Calculations on a surface Al atom (bonded to 4 O and F, and to O of the adsorbate; 1.9 Å below the adsorbate-free surface's top heavy atom) beside intact adsorbed CO2 on amorphous Al₂O₃ surface with F at an areal density of 7.2 atoms/nm² (coverage 0.90 per nm²) with r2SCAN ΔSCF on r2SCAN+rVV10 geometries (remark: its lab check passed, but had no case like this; one small patch, and a learned potential made the glass; the surface is metastable, as it has a lower form; its calibration, in a metal, may not carry over) yield a core-level Al 2p3/2 binding energy (from the vacuum level of the adsorbate-free surface, calibrated to one measured line) of 82.15 eV.